Compound; Symmetry; System; Functional; Remark; Result
SnSi5C6; #8; germanium-for-silicon substitution (Ge_Si) (site 1 of 5), substitution level 1/10; HSE06@PBE; -; "theoretical maximum bandgap in the neighbourhood of the Fermi energy 1.821 eV; theoretical energy separation between the highest filled and lowest empty states 1.821 eV"
PdPtS2; I4122; -; PET-OMat-S (machine-learned potential); -; ΔH_f -0.42 eV atom⁻¹
CoPtNi2Si4; P21/m; -; SevenNet-0 (machine-learned potential); -; cell volume per atom 12.9 Å³ per atom
CaZrS3; Pnma; (010) surface, 3.7 Å film; PBEsol; -; theoretical energy gap 2.12 eV
ordered In0.8Ga0.2P0.2As0.8; #44; -; SevenNet-0 (machine-learned potential); without LO-TO splitting; highest optical phonon frequency at Γ 294 cm-1
SrAuSi3; I4mm; Zn substituting for Au, 1 in 5; r²SCAN; -; N(E) within ~0.4 eV of E_F 0.235 states/eV per atom
H4FeO2Cl2; #12; -; PBE; -; "theoretical maximum bandgap in the neighbourhood of the Fermi energy 0.831 eV; theoretical energy separation between the highest filled and lowest empty states 0.205 eV"
CdHfRe2Fe2; #6; -; PBEsol; -; "N(E) within ~0.4 eV of E_F 0.913 states/eV per atom; spin polarization near the Fermi level -3.04 %; maximum local spin moment 1.657 Bohr magnetons"